{"compound": "a-In-Zn-O (cation ratio In:Zn = 5:1)", "system": "In atom (bonded to 5 O; to 4 O without the defect; 3.18 Å from the defect) at an O vacancy (charge +2; the missing O was bonded to 3 In; nearest metals In at 2.3 Å, In at 2.5 Å, In at 3.2 Å, In at 3.6 Å and In at 3.7 Å)", "method": "r2SCAN meta-GGA", "remark": "such values missed their lab check, which had only other elements; a learned potential made the glass; includes a lasting rearrangement of the glass", "quadrupole coupling C_Q of ¹¹⁵In [MHz]": -252, "field-gradient asymmetry η": 0.53}
{"compound": "aqueous cleavage of the Ge-Si bond of GeH2-Si on an edge of a ten-atom cage cut from silicon and capped with H, as on a (100) face, with Si elsewhere (a cluster model of SiGe) by water", "system": "3 further explicit waters, in pure water, direct path with no adduct", "method": "ωB97M-V/SMD//B3LYP-D4", "remark": "this method missed its lab check; no saddle was found, so a constrained structure stands in for it", "Gibbs energy of the first transition state relative to the separated reactants (Ge-O forms and Ge-Si breaks, 25 °C) [kJ/mol]": 172.8}
{"compound": "(In, Ta) co-doped anatase TiO2 (1 In_Ti + 1 Ta_Ti in 16 f.u.)", "system": "lowest arrangement found, stress-free, space group Pm, the ideal anatase cell's axes a ≤ b", "method": "r2SCAN+rVV10", "remark": "not checked against measurements", "lattice constant a [Å]": 3.790, "lattice constant b [Å]": 3.800, "lattice constant c [Å]": 9.684, "volume per formula unit [Å³]": 34.87, "largest deviation of a cell angle from 90° [degrees]": 0.1}
{"compound": "alpha-quartz GeO2", "system": "fluorine-yttrium pair (F(O)–Y(Ge)), charge 0, atom: F with 1 Ge at 1.82 Å and 1 Y at 2.21 Å, part of the defect", "method": "r2SCAN meta-GGA", "Bader charge of F (ground state) [e]": -0.77}